Calculations on GaY$_{2}$Lu$_{3}$N$_{6}$ (space group P$\bar{6}$m2) with r2SCAN yield a hole conductivity effective mass (directional harmonic mean) of 0.333 mₑ.

With r2SCAN, we obtain for Y$_{3}$Ca (space group P4/mmm) an electrical resistivity at 300 K of 112.5 μΩ·cm.

Calculations on Al$_{2}$PtNb (space group P4/mmm) (uniaxial strain ε = +1.5% along [001]) with SevenNet-l3i5 (machine-learned potential) yield a volume per atom of 15.7 Å3/atom.

With PET-OMAD-S (machine-learned potential), we obtain for GaAg$_{2}$Sc (space group P4/mmm) an isotropic shear modulus μ (Hill approximation) of 14.12 GPa, a modulus of elasticity (Hill average) of 40.11 GPa, a C$_{11}$ of 88.78 GPa, a C$_{12}$ of 83.67 GPa, a C$_{13}$ of 69.27 GPa and a C$_{33}$ of 142.6 GPa.